Compound  Space group  System  Method  Remark  Specific surface energy [J/m^2]
HgMoO4  I4_1/a, #88  (213) facet  r2SCAN meta-GGA  -  0.41
Ta3SiS6  P6_3/mcm, #193  (0001) facet  r²SCAN+rVV10  -  0.25
RhPd2  I4/mmm, #139  (001) facet  RPBE  -  1.25
PuNiC2  Amm2, #38  (211) facet  r2SCAN meta-GGA  -  1.56
La3Ir2  R-3, #148  (0001) facet  DFT (PBEsol)  -  0.95
CaTiPd6  P4/mmm, #123  (112) facet  r2SCAN meta-GGA  -  1.44
Cu8Ga7AlO16  C2/m  (010) surface  r2SCAN meta-GGA  -  1.11
LaAuO2  P6_3/mmc, #194  (10-11) facet  r2SCAN meta-GGA  -  0.81
MgCdSn2P4  I-4  (001) surface  r²SCAN+rVV10  may be polar  1.00
Sc2Ni6Ge  C2/m, #12  (201) facet, without spin polarization  r2SCAN meta-GGA  -  1.84
Li2MgF4  P4_122, #91  (210) facet  r2SCAN meta-GGA  -  0.71
WSi  P2_13, #198  (111) facet  r2SCAN meta-GGA  -  2.50
CdZn4S5  Cmc2_1, #36  (510) facet  r2SCAN meta-GGA  -  0.48
CuSi  Immm, #71  (015) facet  DFT (PBEsol)  -  1.12
kappa-phase Hf9Mo4Si  -  (21-30) facet  r2SCAN meta-GGA  -  2.29
Ti3Co2  P4/mmm, #123  (111) facet  r2SCAN meta-GGA  -  2.30
AlSn15O32  Fmmm, #69  (011) facet  DFT (PBEsol)  -  1.27
V8N  C2/m, #12  (20-1) facet  r2SCAN meta-GGA  -  2.79
VZn6  R-3, #148  (0001) facet  r²SCAN+rVV10  -  1.24
TaN  P6_3/mmc, #194  (20-21) facet  r2SCAN meta-GGA  -  1.66
ZrNbNi6  P-6m2  (20-21) surface, no spin  r2SCAN meta-GGA  -  2.41
In7AlSb8  F-43m  (110) surface  r²SCAN+rVV10  -  0.57
cubic perovskite BaTiO3  -  (210) facet  r²SCAN+rVV10  -  1.37
Mg2Ni2Ta2O9  P-3c1, #165  (01-11) facet  r²SCAN+U  -  1.32
Hf2NiAl3  R-3m, #166  (02-21) facet, without spin polarization  r2SCAN meta-GGA  -  1.97
Ag4ZnGa  Pnma  (201) surface  RPBE  -  0.63
Zr3S  P42/n  (101) surface  r²SCAN+rVV10  -  1.87
Ag2HgGeSe2S2  Pmn2_1, #31  (110) facet  r2SCAN meta-GGA  -  0.17
Sr3Mg4Ge4  Immm, #71  (110) facet  r2SCAN meta-GGA  -  0.78
Ba2NF  R-3m, #166  (10-14) facet  r2SCAN meta-GGA  -  0.33
Cd3ZnSe4  P-43m, #215  (110) facet  r2SCAN meta-GGA  -  0.37
CaPdIn5  P4/mmm, #123  (102) facet  r2SCAN meta-GGA  -  0.68